r2SCAN predicts that a (211)-oriented MnNb surface (space group Pm-3m, #221) (spin polarisation off) has a work function of 3.66 eV.